Computed values

Formula & Space group & Case & Theory & Remark & Result \\
\hline
Cu & Fm3̄m & substitutional W-P pair (both on Cu sites), 108-site supercell, 3.62 Å apart, on lattice sites 3.57 Å apart, sharing 4 host neighbours & r2SCAN & this method missed its lab check on indium's pairs in Cu and Ag & binding energy (positive if they attract) -0.162 eV \\
Sn adatom on a free-standing GaS monolayer containing a single top-layer S vacancy & - & - & RPBE on r2SCAN+rVV10 geometries & the same calculation in r2SCAN+rVV10 missed its lab check & binding energy (at its deepest site, against the free atom, positive if bound) 1.62 eV; energy relative to the free atom (at the transition state for passing through) 0.90 eV; energy relative to an adatom on the pristine sheet (at its deepest site) -1.25 eV; energy relative to an adatom on the pristine sheet (at the transition state for passing through) 1.26 eV \\
free-standing monolayer 1H-MoS₂ with three empty S columns encircling one ring and one adsorbed Sb atom & - & - & rev-vdW-DF2 on r2SCAN+rVV10 geometries & the same calculation in r2SCAN+rVV10 missed its lab check & binding energy (at its deepest site, against the free atom, positive if bound) 4.62 eV; energy relative to the free atom (at the transition state for passing through) -2.85 eV; energy relative to an adatom on the pristine sheet (at its deepest site) -4.13 eV; energy relative to an adatom on the pristine sheet (at the transition state for passing through) -2.36 eV \\
Ir & Fm3̄m & Al-O complex (substitutional Al and off-center substitutional O on two Ir sites), 108-site supercell & PBEsol on rescaled r2SCAN geometries & the same calculation in r2SCAN missed its lab check on indium's pairs in Cu and Ag; may include binding to the vacancy beside O & binding energy (of the most stable configuration found, positive if they attract) 0.860 eV \\
single In atom on freestanding pristine monolayer 1T-PtSe₂ & - & - & rev-vdW-DF2 on r2SCAN+rVV10 geometries & the same calculation in r2SCAN+rVV10 missed its lab check; may not be converged & binding energy (at its deepest site, against the free atom, positive if bound) 1.59 eV; energy relative to the free atom (at the transition state for passing through) 0.34 eV \\
one Cu atom adsorbed on 4% biaxially tensile-strained free-standing pristine graphene & - & - & rev-vdW-DF2 on r2SCAN+rVV10 geometries & the same calculation in r2SCAN+rVV10 missed its lab check & binding energy (at its deepest site, against the free atom, positive if bound) 0.53 eV; energy relative to the free atom (at the transition state for passing through) 6.49 eV \\
CuAl₂ & I4/mcm & Ti_Al + O_i defect complex, θ phase structure, 96-site supercell, 2.05 Å apart, sharing no host neighbours, O beside 3 Al & RPBE on rescaled r2SCAN geometries & not checked against measurements; the interaction reaches far, so further shells and periodic images may matter; may not be converged with the k-mesh & binding energy (positive if they attract) 0.032 eV \\
one Co atom on free-standing monolayer h-BN with a single B vacancy whose 3 rim atoms are replaced by O & - & - & r2SCAN+rVV10 & this method missed its lab check & binding energy (at its deepest site, against the free atom, positive if bound) 0.95 eV; energy relative to the free atom (at the transition state for passing through) 1.10 eV; energy relative to bulk Co (at its deepest site) 3.94 eV; energy relative to bulk Co (at the transition state for passing through) 5.99 eV; energy relative to an adatom on the pristine sheet (at its deepest site) -0.19 eV; energy relative to an adatom on the pristine sheet (at the transition state for passing through) 1.85 eV \\
one Sb atom on free-standing monolayer 1H-WSe2 with two neighbouring Se vacancies in the upper face & - & - & r2SCAN+rVV10 & this method missed its lab check & binding energy (at its deepest site, against the free atom, positive if bound) 3.39 eV; energy relative to the free atom (at the transition state for passing through) 2.24 eV; energy relative to bulk Sb (at its deepest site) -0.60 eV; energy relative to bulk Sb (at the transition state for passing through) 5.03 eV; energy relative to an adatom on the pristine sheet (at its deepest site) -3.14 eV; energy relative to an adatom on the pristine sheet (at the transition state for passing through) 2.49 eV \\
one W atom on free-standing monolayer h-BN with a four-atom hole (one B and its three neighbours) & - & - & rev-vdW-DF2 on r2SCAN+rVV10 geometries & the same calculation in r2SCAN+rVV10 missed its lab check & binding energy (at its deepest site, against the free atom, positive if bound) 3.52 eV; energy relative to an adatom on the pristine sheet (at its deepest site) -3.17 eV \\
one Ru atom on a free-standing octahedral (1T) TiS₂ monolayer missing one S atom from the upper face and a nearest S atom from the lower face & - & - & RPBE on r2SCAN+rVV10 geometries & the same calculation in r2SCAN+rVV10 missed its lab check; includes a lasting relaxation of the sheet; the empty opening is metastable & binding energy (at its deepest site, against the free atom, positive if bound) 4.66 eV; energy relative to the free atom (at the transition state for passing through) -3.71 eV; energy relative to an adatom on the pristine sheet (at its deepest site) -0.25 eV; energy relative to an adatom on the pristine sheet (at the transition state for passing through) 0.69 eV \\
Al & Fm-3m & Mn-F pair (Mn on Al's site and F off-centre on a vacant Al site), 108-site supercell, 4.26 Å apart, on lattice sites 2.82 Å apart, sharing no host neighbours, F beside 3 Al & PBEsol on rescaled r2SCAN geometries & the same calculation in r2SCAN missed its lab check on indium's pairs in Cu and Ag; takes r2SCAN's k-mesh correction, which is too large for this functional; may include binding to the vacancy beside F; may not be converged with the k-mesh & binding energy (positive if they attract) -0.108 eV \\
one Ti atom on free-standing pristine monolayer InSe & - & - & rev-vdW-DF2 on r2SCAN+rVV10 geometries & the same calculation in r2SCAN+rVV10 missed its lab check; a lower state that displaces an atom of the sheet isn't counted & binding energy (at its deepest site, against the free atom, positive if bound) 3.07 eV \\
single Zn atom on freestanding 1H-TaS₂ monolayer with one S vacancy in the top S layer & - & - & rev-vdW-DF2 & the same calculation in r2SCAN+rVV10 missed its lab check & binding energy (at its deepest site, against the free atom, positive if bound) 1.05 eV; energy relative to the free atom (at the transition state for passing through) 2.56 eV; energy relative to bulk Zn (at its deepest site) 0.05 eV; energy relative to bulk Zn (at the transition state for passing through) 3.66 eV; energy relative to an adatom on the pristine sheet (at its deepest site) -0.26 eV; energy relative to an adatom on the pristine sheet (at the transition state for passing through) 3.35 eV \\
single Al atom on freestanding 1T-PtS₂ monolayer with one S vacancy in the top S layer & - & - & HSE06+rVV10 on r2SCAN+rVV10 geometries & the same calculation in r2SCAN+rVV10 missed its lab check; a lower state that displaces an atom of the sheet isn't counted & binding energy (at its deepest site, against the free atom, positive if bound) 4.30 eV; energy relative to an adatom on the pristine sheet (at its deepest site) -2.63 eV \\
one Y atom on free-standing monolayer 1H-MoS2 with two neighbouring empty S columns & - & - & r2SCAN+rVV10 & this method missed its lab check; a lower state that displaces an atom of the sheet isn't counted & binding energy (at its deepest site, against the free atom, positive if bound) 6.25 eV; energy relative to bulk Y (at its deepest site) -1.92 eV; energy relative to an adatom on the pristine sheet (at its deepest site) -3.61 eV \\